We ran DFT (LDA) on HfTiN2BrCl (Pm) (remark: doubtful: it includes the strain energy of another functional's geometry) and found that its enthalpy of mixing ΔH<sub>mix</sub> from the P21/m end members HfTiN<sub>2</sub>Cl<sub>2</sub> and HfTiN<sub>2</sub>Br<sub>2</sub> is 1.796 meV/atom.